Relaxed structures from a DFT study of interstitial C near the interface of nitrided SiO2 on the polar faces of 4H-SiC

They can include metastable forms and reference structures, such as a clean host or a free molecule. Learned potentials proposed many of the starting structures, and made any amorphous part.

A periodic cell (C84H3N13O62Si122), relaxed in r2SCAN:
284
Lattice="11.0972 0 0 -0.4268 11.089 0 -0.4669 -0.38 26.8402" pbc="T T T"
C 7.97 0.728 0.548
C 2.015 2.094 0.725
C 3.276 7.322 0.709
C 0.196 7.981 0.697
C 10.115 2.971 0.798
C 6.334 6.55 0.763
N 4.985 1.414 0.931
C 1.195 5.093 0.874
N 8.355 8.821 0.898
N 5.385 9.602 0.876
N 10.524 11.007 0.905
N 7.076 3.643 0.972
N 4.171 4.321 0.984
N 9.232 5.862 1.015
N 2.427 10.286 0.952
Si 9.709 1.17 1.317
Si 5.012 7.888 1.29
Si 1.975 8.587 1.34
Si 10.027 9.324 1.303
Si 7.083 10.042 1.264
Si 1.556 0.362 1.371
Si 6.662 1.938 1.351
Si 3.738 2.625 1.376
Si 0.746 3.366 1.433
Si 8.759 4.172 1.431
Si 5.822 4.813 1.44
Si 2.923 5.551 1.438
Si 8.032 7.113 1.42
Si 4.116 10.795 1.369
Si -0.179 6.286 1.477
C 9.656 1.174 3.222
C 6.682 1.897 3.247
C 4.968 7.812 3.205
C 1.964 8.538 3.238
C 10.099 9.28 3.221
C 7.101 10.069 3.193
C 1.548 0.42 3.26
C 3.683 2.631 3.271
C 0.717 3.373 3.302
C 8.805 4.126 3.302
C 5.828 4.868 3.309
C 2.852 5.603 3.305
C -0.147 6.327 3.328
C 7.956 7.097 3.292
C 4.112 10.775 3.256
Si 6.246 0.181 3.882
Si 3.255 0.91 3.903
Si 0.27 1.646 3.898
Si 8.377 2.393 3.896
Si 5.394 3.129 3.907
Si 2.422 3.869 3.926
Si 10.518 4.601 3.933
Si 7.53 5.367 3.927
Si 4.552 6.103 3.911
Si 1.561 6.828 3.917
Si 9.664 7.58 3.917
Si 6.671 8.339 3.866
Si 3.681 9.047 3.868
Si 0.693 9.783 3.885
Si 8.808 10.53 3.855
C 6.235 0.182 5.783
C 3.247 0.917 5.799
C 0.26 1.655 5.794
C 8.372 2.396 5.792
C 5.385 3.135 5.799
C 2.404 3.879 5.811
C 10.511 4.614 5.814
C 7.52 5.366 5.809
C 4.537 6.109 5.798
C 1.548 6.84 5.806
C 9.654 7.584 5.804
C 6.657 8.329 5.773
C 3.672 9.051 5.774
C 0.689 9.79 5.787
C 8.798 10.531 5.764
Si 1.54 0.425 6.423
Si 9.65 1.161 6.412
Si 6.664 1.902 6.418
Si 3.675 2.641 6.429
Si 0.694 3.381 6.429
Si 8.796 4.126 6.418
Si 5.808 4.869 6.417
Si 2.829 5.611 6.425
Si -0.164 6.349 6.423
Si 7.939 7.097 6.416
Si 4.953 7.832 6.415
Si 1.969 8.564 6.425
Si 10.078 9.309 6.416
Si 7.087 10.047 6.408
Si 4.1 10.774 6.416
C 1.534 0.432 8.317
C 9.645 1.166 8.3
C 6.653 1.908 8.305
C 3.662 2.645 8.316
C 0.682 3.389 8.315
C 8.783 4.135 8.295
C 5.791 4.871 8.298
C 2.815 5.613 8.307
C -0.175 6.359 8.304
C 7.929 7.099 8.305
C 4.941 7.832 8.303
C 1.96 8.571 8.321
C 10.071 9.319 8.308
C 7.078 10.051 8.303
C 4.09 10.777 8.314
Si 7.94 0.685 8.944
Si 4.942 1.415 8.942
Si 10.057 2.897 8.915
Si 7.07 3.641 8.918
Si 4.084 4.373 8.937
Si 1.105 5.129 8.931
Si 9.215 5.863 8.925
Si 6.215 6.599 8.928
Si 0.245 8.085 8.946
Si 8.362 8.829 8.933
Si 5.371 9.547 8.948
Si 10.929 -0.05 8.957
Si 1.954 2.151 8.96
Si 3.237 7.334 8.953
Si 2.38 10.294 8.966
C 7.94 0.696 10.847
C 4.93 1.418 10.832
C 10.037 2.908 10.787
C 7.055 3.65 10.797
C 4.069 4.37 10.825
C 1.093 5.143 10.814
C 9.209 5.871 10.816
C 6.204 6.597 10.817
C 0.23 8.098 10.844
C 8.357 8.842 10.822
C -0.169 -0.038 10.867
C 1.932 2.158 10.871
C 3.223 7.326 10.856
C 5.363 9.54 10.851
C 2.37 10.296 10.879
Si 6.639 1.93 11.435
Si 0.626 3.424 11.401
Si 8.761 4.137 11.404
Si 5.769 4.869 11.429
Si 7.917 7.112 11.403
Si 9.662 1.206 11.484
Si 3.647 2.651 11.475
Si 2.797 5.591 11.477
Si -0.179 6.373 11.462
Si 4.927 7.806 11.495
Si 1.937 8.557 11.485
Si 10.054 9.339 11.482
Si 7.07 10.06 11.462
Si 4.09 10.782 11.47
Si 1.523 0.437 11.557
C 0.566 3.487 13.233
C 6.632 1.941 13.302
C 8.725 4.151 13.279
C 5.758 4.869 13.313
C 7.902 7.12 13.251
C 7.067 10.072 13.348
C 9.688 1.241 13.396
C 3.635 2.646 13.363
C 2.797 5.551 13.384
C -0.188 6.406 13.368
C 4.911 7.781 13.426
C 1.934 8.535 13.366
C 10.03 9.368 13.397
C 4.097 10.771 13.357
C 1.537 0.429 13.558
Si 7.447 5.4 13.816
Si 6.218 0.217 13.948
Si 8.344 2.441 13.918
Si 10.373 4.714 13.932
Si 9.573 7.645 13.919
Si 3.642 9.053 13.941
Si 3.289 0.925 14.032
Si 5.361 3.169 13.975
Si 2.262 3.821 13.959
Si 1.565 6.773 14.04
Si 6.639 8.33 13.971
Si 8.754 10.616 13.981
Si 0.353 1.852 14.087
Si 4.489 6.016 14.06
Si 0.636 9.716 14.104
O 7.484 5.543 15.441
H 6.662 8.33 15.448
C 1.389 3.244 15.544
O 9.99 4.982 15.546
O 3.624 0.997 15.648
O 8.343 2.279 15.56
N 9.34 7.629 15.63
O 3.448 9.068 15.576
O 8.532 10.793 15.621
N 6.29 0.455 15.69
N 5.35 3.13 15.735
O 4.546 5.683 15.698
N 1.903 6.741 15.79
N 0.622 9.181 15.801
Si 8.875 6.039 16.13
Si 7.904 0.83 16.192
Si 2.129 8.407 16.247
Si 5.045 1.498 16.295
C 0.944 3.949 16.594
Si 5.008 4.502 16.741
Si -0.592 8.28 16.704
Si 1.162 5.779 17.096
H 0.196 3.482 17.241
O -0.051 6.875 17.375
O 8.521 6.092 17.682
O 7.938 0.978 17.766
O 3.905 3.914 17.836
O 6.088 5.135 17.785
O 2.304 8.505 17.817
O 4.934 1.531 17.913
O 9.992 9.068 18.027
Si 7.111 6.172 18.476
O 6.468 7.671 18.542
O 0.56 0.196 18.689
O 1.55 5.62 18.716
Si 4.004 2.577 18.764
O 2.56 1.883 19.004
Si 7.772 0.337 19.228
Si 10.179 10.149 19.204
O 6.18 10.286 19.227
Si 2.618 8.779 19.359
Si 1.861 0.567 19.593
O 4.183 8.485 19.595
Si 5.777 8.738 19.559
O 8.75 10.741 19.575
O 2.411 10.355 19.666
O 7.594 5.752 19.951
Si 0.882 6.31 20.05
O 10.333 6.108 20.117
O 1.576 7.802 20.14
O 7.582 1.619 20.186
O 4.652 2.824 20.221
O -0.342 9.633 20.657
Si 8.97 5.452 20.756
O 9.057 3.82 20.884
O 1.342 0.785 21.128
O 6.29 8.419 21.052
Si 8.021 2.656 21.357
O 1.334 5.615 21.446
Si 5.189 2.624 21.729
O 6.635 3.356 21.853
Si 0.221 10.588 21.861
O 5.482 1.073 22.121
O 7.659 10.418 22.078
O 8.69 6.082 22.216
Si 6.657 9.194 22.405
O 8.716 1.811 22.556
O 10.552 -0.033 22.82
O 4.078 3.137 22.778
O 1.305 9.879 22.835
Si 8.999 0.282 23.011
Si 1.379 5.781 23.043
O 5.366 9.8 23.164
O 7.397 8.149 23.346
Si 7.803 6.603 23.445
Si 5.32 0.22 23.486
O 2.404 6.954 23.466
O 1.922 4.387 23.623
O 6.465 5.71 23.663
O 3.76 0.216 23.826
O -0.025 6.115 23.762
Si 3.277 3.66 24.075
Si 2.082 10.365 24.175
O 8.602 -0.048 24.563
O 4.645 7.326 24.703
O 6.154 0.846 24.75
O 4.294 4.675 24.819
Si 5.371 5.878 24.834
O 8.688 6.587 24.779
Si 3.05 7.547 24.812
O 2.643 9.086 24.97
O 1.554 0.155 25.132
O 2.717 2.525 25.09
Si 10.158 6.065 25.097
O -0.021 2.19 25.212
O 8.297 2.336 25.331
Si 7.606 0.846 25.501
O 9.961 4.484 25.459
Si 1.456 1.677 25.686
Si 9.744 2.92 25.815
O 2.558 6.719 26.128
O -0.275 7.163 26.132
O 6.19 5.91 26.222
H 0.776 4.717 26.624

A periodic cell (C84H3N13O62Si122, charge -2), relaxed in r2SCAN:
284
Lattice="11.0972 0 0 -0.4268 11.089 0 -0.4669 -0.38 26.8402" pbc="T T T"
C 7.996 0.725 0.551
C 2.038 2.081 0.717
C 6.345 6.532 0.743
C 3.293 7.301 0.677
C 0.213 7.963 0.669
C 10.141 2.96 0.804
N 5.016 1.399 0.929
C 1.226 5.076 0.867
N 8.383 8.806 0.885
N 5.415 9.586 0.866
N 2.46 10.271 0.942
N 10.554 10.991 0.9
N 7.105 3.627 0.976
N 4.204 4.303 0.974
N 9.257 5.84 1.003
Si 9.74 1.156 1.318
Si 5.034 7.87 1.276
Si 2.003 8.568 1.321
Si 10.056 9.306 1.297
Si 7.113 10.028 1.261
Si 1.588 0.345 1.368
Si 6.691 1.923 1.362
Si 3.768 2.609 1.372
Si 0.775 3.352 1.435
Si 8.787 4.154 1.44
Si 5.852 4.796 1.441
Si 2.954 5.533 1.431
Si 8.056 7.093 1.401
Si 4.149 10.778 1.369
Si -0.15 6.268 1.463
C 9.695 1.155 3.218
C 6.721 1.878 3.249
C 5.003 7.792 3.192
C 2.002 8.515 3.221
C 10.137 9.258 3.209
C 7.14 10.05 3.186
C 1.589 0.4 3.253
C 3.723 2.612 3.264
C 0.757 3.354 3.298
C 8.843 4.108 3.303
C 5.867 4.848 3.304
C 2.893 5.583 3.295
C -0.109 6.308 3.313
C 7.989 7.076 3.275
C 4.153 10.755 3.251
Si 6.288 0.161 3.888
Si 3.298 0.89 3.903
Si 0.311 1.626 3.899
Si 8.419 2.374 3.903
Si 5.436 3.11 3.912
Si 2.464 3.849 3.926
Si 10.559 4.582 3.933
Si 7.568 5.348 3.931
Si 4.593 6.083 3.913
Si 1.601 6.807 3.913
Si 9.701 7.558 3.911
Si 6.71 8.317 3.864
Si 3.721 9.026 3.866
Si 0.734 9.759 3.879
Si 8.849 10.509 3.855
C 6.289 0.16 5.782
C 3.301 0.894 5.791
C 0.312 1.63 5.785
C 8.425 2.373 5.791
C 5.441 3.114 5.796
C 2.458 3.855 5.804
C 10.562 4.59 5.808
C 7.572 5.344 5.807
C 4.591 6.083 5.795
C 1.6 6.813 5.797
C 9.702 7.558 5.793
C 6.708 8.304 5.766
C 3.724 9.026 5.768
C 0.74 9.762 5.773
C 8.849 10.505 5.757
Si 1.594 0.397 6.42
Si 9.703 1.136 6.417
Si 6.719 1.882 6.432
Si 3.735 2.619 6.432
Si 0.747 3.356 6.433
Si 8.849 4.104 6.428
Si 5.865 4.845 6.434
Si 2.885 5.584 6.431
Si -0.113 6.324 6.428
Si 7.992 7.072 6.428
Si 5.008 7.806 6.423
Si 2.022 8.537 6.427
Si 10.13 9.283 6.42
Si 7.142 10.021 6.415
Si 4.155 10.751 6.422
C 1.598 0.398 8.296
C 9.706 1.136 8.292
C 6.72 1.887 8.313
C 3.738 2.623 8.303
C 0.747 3.359 8.305
C 8.847 4.109 8.294
C 5.863 4.843 8.311
C 2.886 5.583 8.301
C -0.115 6.329 8.298
C 7.996 7.07 8.31
C 5.008 7.802 8.303
C 2.022 8.539 8.311
C 10.133 9.289 8.302
C 7.143 10.02 8.301
C 4.156 10.753 8.308
Si 2.037 2.115 8.943
Si 10.117 2.867 8.921
Si 1.175 5.104 8.933
Si 9.281 5.829 8.95
Si -0.103 -0.079 8.96
Si 8.002 0.655 8.955
Si 5.009 1.393 8.96
Si 7.149 3.617 8.957
Si 4.158 4.347 8.962
Si 6.286 6.57 8.953
Si 3.302 7.304 8.962
Si 0.309 8.052 8.955
Si 8.428 8.798 8.95
Si 5.435 9.52 8.956
Si 2.446 10.264 8.964
C 8.006 0.66 10.84
C 5.007 1.397 10.844
C 2.041 2.111 10.812
C 10.109 2.869 10.775
C 7.159 3.626 10.841
C 4.165 4.347 10.844
C 1.175 5.111 10.793
C 9.284 5.832 10.835
C 6.288 6.569 10.837
C 3.296 7.295 10.847
C 0.3 8.057 10.839
C 8.432 8.806 10.834
C 5.432 9.51 10.846
C -0.094 -0.071 10.854
C 2.445 10.261 10.855
Si 0.735 3.362 11.332
Si 8.003 7.074 11.449
Si 1.608 0.411 11.541
Si 9.728 1.167 11.488
Si 6.718 1.901 11.464
Si 3.718 2.638 11.516
Si 8.88 4.105 11.494
Si 5.871 4.843 11.489
Si 2.873 5.555 11.507
Si -0.105 6.324 11.488
Si 4.997 7.774 11.502
Si 2.007 8.527 11.484
Si 10.138 9.306 11.497
Si 7.138 10.025 11.47
Si 4.158 10.755 11.477
C 0.684 3.348 13.08
C 6.72 1.914 13.326
C 8.004 7.086 13.302
C 1.998 8.51 13.342
C 7.129 10.029 13.347
C 9.74 1.177 13.369
C 3.71 2.651 13.399
C 8.901 4.118 13.409
C 5.899 4.853 13.384
C 2.871 5.518 13.376
C -0.108 6.351 13.373
C 4.987 7.749 13.414
C 10.126 9.333 13.401
C 4.16 10.743 13.354
C 1.623 0.398 13.489
Si 6.278 0.185 13.945
Si 7.628 5.367 13.94
Si 3.697 9.009 13.93
Si 3.342 0.929 14.018
Si 0.42 1.786 14.04
Si 8.448 2.398 13.957
Si 5.429 3.144 13.99
Si -0.354 4.576 13.997
Si 4.544 5.98 14.039
Si 1.621 6.736 14.039
Si 9.691 7.602 13.963
Si 6.709 8.29 13.974
Si 8.824 10.57 13.968
Si 2.164 3.794 14.121
Si 0.749 9.732 14.093
C 1.138 2.747 15.494
C 0.789 4.312 15.497
H 6.717 8.297 15.453
O 3.5 8.951 15.544
O 3.673 0.937 15.641
O 8.408 2.207 15.599
O 7.769 5.541 15.559
O 8.569 10.737 15.608
N 6.329 0.416 15.691
O 4.545 5.666 15.685
N 9.505 7.736 15.672
N 5.392 3.1 15.761
N 1.704 6.784 15.763
N 0.769 9.38 15.831
Si 7.947 0.76 16.198
Si 5.078 1.457 16.287
Si 2.161 8.353 16.284
H 1.441 2.336 16.449
Si 8.835 6.364 16.484
Si 4.978 4.481 16.724
Si -0.496 8.573 16.722
O 10.017 5.396 16.948
Si 0.612 5.741 16.88
O 0.187 7.394 17.581
O 7.963 6.993 17.685
O 7.917 0.837 17.785
O 3.869 3.884 17.809
O 6.042 5.153 17.763
O 2.722 8.37 17.794
O 4.907 1.492 17.908
O 9.933 9.471 17.908
O 1.133 5.389 18.502
Si 6.745 6.385 18.526
Si 3.939 2.536 18.709
O 5.723 7.614 18.798
O 0.134 0.621 18.912
O 2.46 1.906 18.895
Si 7.589 0.277 19.248
O 1.902 10.336 19.249
Si 9.983 10.335 19.245
Si 2.399 8.791 19.291
O 5.919 10.317 19.298
Si 1.64 0.683 19.516
O 8.478 10.582 19.716
Si 0.65 6.256 19.804
Si 5.39 8.846 19.784
O 7.406 5.828 19.893
O 10.104 6.151 20.01
O 1.369 7.736 19.961
O 3.81 8.849 20.096
O 7.438 1.605 20.162
O 4.538 2.722 20.203
O -0.425 9.764 20.645
Si 8.784 5.483 20.661
O 8.875 3.848 20.782
O 1.454 0.809 21.144
O 6.135 8.502 21.176
Si 7.897 2.664 21.298
O 1.139 5.633 21.285
Si 5.092 2.557 21.701
O 6.509 3.335 21.83
Si 0.208 10.67 21.843
O 5.42 1.025 22.158
O 8.574 6.062 22.163
O 7.63 10.421 22.176
O 8.629 1.854 22.51
Si 6.622 9.214 22.516
O 3.984 3.074 22.745
O 10.545 0.11 22.793
O 1.249 9.909 22.831
Si 1.277 5.777 22.875
Si 8.98 0.352 23.009
Si 7.749 6.566 23.431
O 2.332 6.907 23.39
O 7.377 8.126 23.394
O 5.383 9.82 23.358
O 1.836 4.375 23.456
Si 5.294 0.239 23.566
O 6.402 5.686 23.645
O -0.085 6.118 23.689
O 3.736 0.197 23.918
Si 3.169 3.667 23.992
Si 2.035 10.345 24.18
O 8.621 0.039 24.579
O 4.573 7.306 24.641
O 4.19 4.68 24.739
Si 2.97 7.492 24.747
O 6.14 0.926 24.791
Si 5.293 5.859 24.798
O 8.649 6.497 24.758
O 2.544 9.023 24.934
O 2.623 2.56 25.045
Si 10.15 6.054 25.054
O 1.52 0.133 25.152
O -0.058 2.149 25.214
O 8.277 2.399 25.357
Si 7.605 0.899 25.519
O 10.023 4.477 25.461
Si 1.427 1.663 25.682
Si 9.747 2.927 25.826
O 2.54 6.677 26.1
O -0.292 7.16 26.092
O 6.113 5.875 26.189
H 0.806 4.7 26.618

A periodic cell (C84H3N13O62Si122, charge -2), relaxed in r2SCAN:
284
Lattice="11.0972 0 0 -0.4268 11.089 0 -0.4669 -0.38 26.8402" pbc="T T T"
C 8.001 0.721 0.545
C 2.041 2.076 0.721
C 6.348 6.528 0.747
C 3.295 7.296 0.683
C 0.214 7.96 0.673
C 10.145 2.956 0.805
N 5.021 1.394 0.928
C 1.231 5.071 0.867
N 8.389 8.801 0.885
N 5.421 9.581 0.865
N 2.466 10.266 0.943
N 10.559 10.986 0.9
N 7.111 3.623 0.977
N 4.21 4.299 0.975
N 9.264 5.835 1.003
Si 9.745 1.151 1.315
Si 5.039 7.866 1.276
Si 2.006 8.564 1.324
Si 10.061 9.303 1.302
Si 7.119 10.025 1.259
Si 1.593 0.339 1.37
Si 6.698 1.918 1.361
Si 3.774 2.603 1.371
Si 0.78 3.347 1.436
Si 8.793 4.15 1.442
Si 5.859 4.792 1.444
Si 2.959 5.528 1.433
Si 8.062 7.088 1.401
Si 4.156 10.774 1.368
Si -0.144 6.263 1.465
C 9.704 1.149 3.217
C 6.731 1.872 3.248
C 5.012 7.786 3.191
C 2.009 8.511 3.222
C 10.145 9.254 3.212
C 7.15 10.046 3.184
C 4.161 10.748 3.25
C 1.597 0.395 3.254
C 3.732 2.606 3.263
C 0.766 3.349 3.299
C 8.853 4.102 3.304
C 5.876 4.842 3.306
C 2.901 5.577 3.296
C -0.101 6.302 3.315
C 7.999 7.07 3.275
Si 6.297 0.154 3.884
Si 3.306 0.884 3.901
Si 0.321 1.62 3.9
Si 8.43 2.368 3.901
Si 5.445 3.103 3.91
Si 2.473 3.843 3.926
Si 10.569 4.577 3.935
Si 7.579 5.342 3.93
Si 4.602 6.076 3.911
Si 1.61 6.801 3.913
Si 9.71 7.553 3.912
Si 6.721 8.312 3.86
Si 3.729 9.019 3.863
Si 0.742 9.755 3.88
Si 8.859 10.504 3.856
C 6.301 0.152 5.779
C 3.313 0.887 5.789
C 0.326 1.625 5.788
C 8.441 2.366 5.789
C 5.453 3.105 5.793
C 2.47 3.848 5.804
C 10.577 4.584 5.811
C 7.588 5.336 5.807
C 4.603 6.076 5.793
C 1.611 6.807 5.798
C 9.717 7.552 5.796
C 6.723 8.298 5.762
C 3.735 9.017 5.763
C 0.752 9.757 5.774
C 8.863 10.501 5.76
Si 1.607 0.391 6.421
Si 9.72 1.132 6.42
Si 6.734 1.874 6.423
Si 3.746 2.611 6.431
Si 0.762 3.35 6.435
Si 8.866 4.095 6.429
Si 5.88 4.837 6.426
Si 2.896 5.578 6.431
Si -0.098 6.317 6.43
Si 8.007 7.065 6.424
Si 5.022 7.799 6.415
Si 2.032 8.532 6.425
Si 10.144 9.277 6.421
Si 7.155 10.015 6.412
Si 4.165 10.741 6.415
C 1.612 0.394 8.301
C 9.728 1.133 8.301
C 6.741 1.878 8.298
C 3.753 2.611 8.304
C 0.767 3.352 8.31
C 8.87 4.097 8.3
C 5.883 4.835 8.3
C 2.899 5.577 8.302
C -0.096 6.319 8.304
C 8.014 7.063 8.306
C 5.027 7.796 8.292
C 2.033 8.536 8.309
C 10.15 9.282 8.306
C 7.159 10.014 8.297
C 4.166 10.737 8.298
Si 8.021 0.649 8.947
Si 5.035 1.371 8.938
Si 10.148 2.863 8.941
Si 7.167 3.606 8.945
Si 4.178 4.34 8.947
Si 1.191 5.09 8.945
Si 9.298 5.821 8.947
Si 6.302 6.563 8.941
Si 3.32 7.307 8.948
Si 8.445 8.791 8.947
Si 5.451 9.513 8.947
Si -0.084 -0.087 8.965
Si 2.048 2.109 8.953
Si 0.324 8.042 8.957
Si 2.458 10.258 8.969
C 8.032 0.653 10.831
C 5.043 1.362 10.803
C 2.059 2.103 10.829
C 10.158 2.868 10.809
C 7.179 3.61 10.829
C 4.191 4.34 10.821
C 1.195 5.099 10.813
C 9.3 5.821 10.833
C 6.308 6.561 10.824
C 3.318 7.306 10.819
C 0.313 8.043 10.847
C 8.45 8.798 10.832
C 5.452 9.503 10.837
C -0.076 -0.08 10.865
C 2.451 10.258 10.873
Si 6.737 1.884 11.442
Si 0.793 3.362 11.426
Si 8.019 7.066 11.439
Si 9.746 1.162 11.483
Si 3.765 2.612 11.461
Si 8.898 4.091 11.481
Si 5.891 4.832 11.465
Si 2.904 5.564 11.476
Si -0.091 6.307 11.492
Si 5.017 7.771 11.483
Si 2.022 8.513 11.483
Si 10.154 9.295 11.502
Si 7.156 10.021 11.458
Si 4.173 10.739 11.472
Si 1.615 0.415 11.566
C 0.817 3.371 13.219
C 6.742 1.891 13.304
C 3.815 2.583 13.287
C 2.925 5.572 13.313
C 8.021 7.078 13.292
C 2 8.489 13.347
C 7.146 10.029 13.335
C 9.75 1.179 13.363
C 8.916 4.098 13.396
C 5.92 4.84 13.357
C -0.107 6.317 13.389
C 5.016 7.751 13.389
C 10.141 9.322 13.411
C 4.162 10.709 13.362
C 1.607 0.422 13.564
Si 6.282 0.171 13.936
Si 8.443 2.381 13.95
Si 7.637 5.36 13.921
Si 3.701 8.966 13.945
Si 3.368 0.917 13.999
Si 5.472 3.123 13.962
Si -0.388 4.544 14.004
Si 4.587 6 14.017
Si 1.624 6.701 14.033
Si 9.697 7.589 13.972
Si 6.727 8.29 13.956
Si 8.835 10.564 13.967
Si 0.333 1.817 14.101
Si 2.529 3.821 14.059
Si 0.765 9.713 14.116
H 6.725 8.303 15.433
O 7.741 5.535 15.539
O 3.654 0.971 15.627
O 8.369 2.193 15.586
O 3.479 8.794 15.552
O 8.569 10.738 15.604
N 6.31 0.404 15.679
N 5.41 3.105 15.733
O 4.603 5.723 15.661
N 9.479 7.731 15.681
C 0.296 2.758 15.849
C 0.196 4.116 15.804
N 1.611 6.619 15.771
N 0.785 9.294 15.836
Si 7.925 0.748 16.191
Si 5.072 1.474 16.266
Si 2.132 8.193 16.301
Si 8.693 6.434 16.506
Si 4.919 4.48 16.68
Si -0.511 8.56 16.726
H 0.594 2.25 16.764
Si 0.413 5.71 17.003
O 9.806 5.504 17.168
O 7.733 7.122 17.6
O 0.176 7.392 17.597
O 7.896 0.814 17.777
O 3.817 3.865 17.767
O 5.968 5.135 17.765
O 2.709 8.232 17.811
O 4.901 1.498 17.887
O 9.918 9.468 17.9
Si 6.626 6.4 18.512
O 1.018 5.35 18.57
Si 3.897 2.523 18.672
O 2.428 1.856 18.828
O 0.071 0.624 18.927
O 5.566 7.573 18.862
O 1.796 10.275 19.118
Si 7.546 0.25 19.235
Si 9.941 10.321 19.249
Si 2.344 8.752 19.271
O 5.87 10.297 19.277
Si 1.608 0.642 19.463
O 8.427 10.539 19.702
O 7.388 5.87 19.838
Si 5.306 8.853 19.804
Si 0.602 6.237 19.878
O 1.332 7.711 19.991
O 7.396 1.579 20.146
O 10.064 6.185 20.075
O 3.725 8.915 20.113
O 4.461 2.697 20.185
Si 8.726 5.486 20.648
O -0.463 9.752 20.646
O 8.813 3.848 20.734
O 1.491 0.749 21.099
O 6.063 8.527 21.192
Si 7.843 2.662 21.265
O 1.115 5.6 21.328
Si 5.035 2.556 21.679
O 6.452 3.34 21.778
Si 0.191 10.665 21.829
O 5.381 1.035 22.163
O 8.506 6.024 22.162
O 7.622 10.414 22.167
O 8.573 1.866 22.488
Si 6.599 9.222 22.522
O 10.529 0.166 22.746
O 3.939 3.093 22.729
O 1.206 9.905 22.845
Si 1.25 5.767 22.915
Si 8.958 0.37 22.985
Si 7.713 6.555 23.435
O 2.315 6.896 23.404
O 7.353 8.117 23.379
O 5.382 9.839 23.385
O 1.795 4.369 23.513
Si 5.273 0.253 23.577
O 6.368 5.676 23.651
O -0.119 6.133 23.697
O 3.713 0.19 23.919
Si 3.148 3.661 24.003
Si 2.011 10.34 24.183
O 8.61 0.053 24.557
O 4.557 7.303 24.654
O 6.127 0.947 24.794
O 4.17 4.672 24.75
Si 5.27 5.851 24.811
O 8.619 6.493 24.759
Si 2.955 7.488 24.757
O 2.526 9.019 24.934
O 2.628 2.537 25.049
Si 10.121 6.058 25.065
O 1.499 0.125 25.16
O -0.056 2.156 25.215
O 8.276 2.404 25.357
Si 7.599 0.905 25.512
O 10.013 4.48 25.464
Si 1.422 1.656 25.689
Si 9.746 2.928 25.829
O 2.525 6.675 26.109
O -0.311 7.163 26.096
O 6.103 5.865 26.192
H 0.809 4.697 26.618
